DFT results

gaseous Sc(CH3NC(CH3)NCH2)Cp2 by ωB97M-V//ωB97X-D3(BJ) → spin multiplicity of the ground state 2